Computed values

## Ti2NbBi in P4/mmm, (100) surface, ending in NbBi over 2 Ti
DFT-r2SCAN results
work function: 3.93 eV

## BaLa2NiO5 (barium lanthanum nickel oxide) in Immm, #71, (010) slab, 2 O termination above BaLa2NiO
r2SCAN+U results
moment within spheres of topmost atoms (Ni): 1.56 μB